Ag5 Au1 Hf4 Pd2 (I4mm, No. 107) was studied in MACE-MPA-0 (machine-learned potential), where its formation energy per atom equals -0.33 eV/atom.
S3 Se1 Sn1 Ti1 (110) (Imm2, No. 44) (5.0 Å thick film) was studied in optB88-vdW, where its calculated bandgap equals 0.00 eV.
Within MGGAC, a (001)-oriented film of Na2 O3 Ti1 (t ≈ 8 Å, outermost Na atoms replaced with Ag) is found to have an electron affinity (EA) of 3.42 eV.
Bi2 Ge1 Se5 Sn1 (010) (Cm, No. 8) (11.6 Å thick film) was studied in DFT (PBEsol), where its surface energy γ equals 0.21 J/m².
Within hybrid DFT (HSE06), As2 Ni7 Ta1 (100) (I4/mmm, No. 139) (5.5 Å thick film) is found to have a work function of 4.50 eV.
A sheet of ScSiTe3 (P-31m) (1 layer) was studied in r2SCAN+rVV10, where its valence band maximum below the vacuum level equals 5.62 eV.
Within hybrid DFT (HSE06), As1 Cd1 Na1 (001) (Pnma, No. 62) (16.0 Å thick film) (remark: doubtful: it includes the strain energy of another functional's geometry) is found to have a surface energy γ of 0.47 J/m².
Within DFT (r2SCAN), the (010) surface of MoCoGe4 (Pmc21) (16.1 Å film) (remark: doubtful: the cells may differ in a second way, such as a distortion that only some of them made, so their differences needn't come from the stated change) is found to have a work function of 4.33 eV.
A neutral Ga vacancy in FeCo2Ga (P4/mmm) (32-atom cell) was studied in DFT (r2SCAN), where its average displacement of first-nearest-neighbor atoms away from the defect site equals -0.109 angstrom and its largest displacement of a host atom equals 0.112 angstrom.
Within DFT (r2SCAN), Mo8 Nb1 W2 (100) (C2/m, No. 12) (11.2 Å thick film) is found to have a surface energy γ of 3.70 J/m².
Within HISS+SOC, Ca1 H4 Pt1 (100) (Immm, No. 71) (3.9 Å thick film) is found to have a valence band maximum below the vacuum level of 7.00 eV.
The (100) surface of Pt4Cu (I4/m) (9.1 Å film) was studied in hybrid DFT (HSE06), where its work function equals 5.20 eV.
Within rev-vdW-DF2, Cl substituting for S (site 4 of 4) in W2SnS4Se2 (P1) (1 in 16) (remark: doubtful: it includes the strain energy of another functional's geometry) is found to have a substitution energy E_sub of -0.24 eV.
Ag substituting for Ti in tetragonal SrTiO3 (I4/mcm) (1 in 8) was studied in DFT (r2SCAN) (remark: doubtful), where its total spin magnetic moment of the cell equals 0.111 Bohr magnetons and its highest spin moment of any atom equals 0.044 Bohr magnetons.
Mg substituting for Sr in infinite-layer SrCuO2 (P4/mmm) (1 in 8) was studied in hybrid DFT (HSE06), where its density of states N(E) averaged over approximately EF ± 0.4 eV equals 0.154 states/eV per atom.
The Cl(O) defect in Ba1 O6 Ru2 (P-31m, No. 162) (16.7% Cl-doped) was studied in TPSS (remark: doubtful: the average over energy may be far from the value at the Fermi level itself, and can even change the other way), where its density of states N(E) averaged over approximately EF ± 0.4 eV equals 0.558 states/eV per atom.
H2 Sr2 Te1 (I4/mmm, No. 139) was studied in v2-sregTM, where its calculated largest eigenvalue gap in the neighborhood of the Fermi level equals 1.771 eV and its calculated E_gap (HOMO-LUMO) equals 1.771 eV.
Within DFT (PBEsol), the Sb(Cr) defect in trichromium silicide (Pm-3n, No. 223) (1 of 24 replaced) is found to have a density of states N(E) averaged over approximately EF ± 0.4 eV of 0.747 states/eV per atom.
Within hybrid DFT (HSE06), the Se(Si) defect in C1 N4 Si2 (Pc, No. 7) (1 of 8 replaced) (remark: doubtful: the cell isn't fully relaxed) is found to have a substitution energy E_sub of 7.00 eV.
Within DFT (r2SCAN), Cu2 La4 O1 (100) (I4/mmm, No. 139) (12.3 Å thick film) is found to have a surface energy γ of 0.89 J/m².
The (100) surface of TaCo4Ga3 (I4/mmm) (10.2 Å film) was studied in DFT (r2SCAN), where its mean nearest-neighbor separation equals 2.477 angstrom, its slab thickness between the outermost nuclei equals 8.523 angstrom and its shortest interatomic distance equals 2.422 angstrom.
Within rMS-RPBEl, the V(Nb)^{0} defect in a sheet of Mo1 Nb1 Se4 (36-atom host supercell) is found to have a density of states N(E) averaged over approximately EF ± 0.4 eV of 0.426 states/eV per atom.
Within WC, Fe1 Ta5 (C2/m, No. 12) is found to have a magnetic moment of 0.03 Bohr magnetons per atom.
Within DFT (LDA), Cs1 Na1 S2 Zn1 (C2/c, No. 15) is found to have a lowest optical phonon frequency at Γ (imaginary shown as negative) of 30.94 cm^-1.
The O(N) defect (next to 3 Sc and 3 Zr) in N8 Sc5 Zr3 (R-3m, No. 166) (1 of 16 replaced) was studied in DFT (r2SCAN), where its lattice parameter along the a axis equals 6.414 angstrom, its lattice parameter c equals 15.71 angstrom, its mean dopant-site bond length (CN = 6) equals 2.303 angstrom and its lattice volume change on a per-atom basis equals -0.147 %.
ordered Mg0.5Cd0.25Hg0.25Se (11-20) (P3m1, No. 156) (4.3 Å thick film) was studied in DFT (r2SCAN), where its electron affinity (EA) equals 3.58 eV.
Within DFT (r2SCAN), ordered Cd0.5Zn0.5S (P-4m2, No. 115) is found to have a calculated bandgap of 1.92 eV.
Ga1 Rh1 V2 (100) (I4/mmm, No. 139) (10.3 Å thick film) was studied in DFT (r2SCAN), where its surface energy γ equals 2.38 J/m².
Within DFT (PBEsol), Cu4 Ga2 Mn1 Ti1 (P4/mmm, No. 123) is found to have a lattice parameter along the a axis of 4.221 angstrom and a lattice parameter c of 5.762 angstrom.
The (101) surface of Mn2FeB2 (P4/mbm) (5.1 Å film) was studied in hybrid DFT (HSE06) (remark: doubtful), where its work function equals 4.12 eV.
The (010) surface of UAg2Tl2Se4 (C2/m) (6.3 Å film) was studied in PBEsol+SOC, where its density of states N(E) averaged over approximately EF ± 0.2 eV equals 0.382 states/eV per atom, its highest spin moment of any atom equals 0.553 Bohr magnetons and its magnitude of the largest atomic orbital magnetic moment equals 0.766 Bohr magnetons.
In3 Ir2 Rh1 Ti3 (P-62m, No. 189) was studied in DFT (PBEsol), where its atomic volume equals 16.5 Å³ per atom.